Calculated properties

Within vdW-DF2, AgGa2La (R-3m, rhombohedral) (remark: without LO-TO splitting) is found to have a highest phonon wavenumber at q = 0 (without LO–TO splitting) of 140 cm⁻¹.

Within TASK, Ga2O6Sr3 (I4/mmm, tetragonal) is found to have an average electron effective mass of 0.44 m_0.

Ni4Pt (I4/m, tetragonal) was studied in r²SCAN, where its magnetization M equals 0.69 μB/atom.

Within WC, ordered Mg0.5Hg0.5O (R-3m, rhombohedral) is found to have an elastic constant C44 of -4.83 GPa.

Ag2GeMgS4 (I-42m, tetragonal) was studied in r2SCANh, where its volume equals 22.4 A^3/atom.

Within PBEsol on HSE06 bands + SOC, cubic Ca2Sn (+1% uniaxial deformation along [001]) is found to have a directionally averaged electron mobility at 300 K of 137.0 cm²/Vs, a μn (∥ stress, 300 K) of 130.1 cm²/Vs, a μn (⊥ stress, avg., 300 K) of 140.5 cm²/Vs, a Tr(μh)/3 at T = 300 K of 11.60 cm²/Vs, a μp (∥ stress, 300 K) of 8.294 cm²/Vs and a mean hole mobility transverse to the applied stress at 300 K of 13.26 cm²/Vs.

Within WC, Bi2Sc3Se (C2/m, monoclinic) is found to have a DOS near EF (about ±0.4 eV) of 0.468 states/eV per atom.

defect chalcopyrite ZnGa2S4 (I-4) was studied in PET-MAD-S 1.6 (machine-learned potential), where its volume equals 21.0 A^3/atom.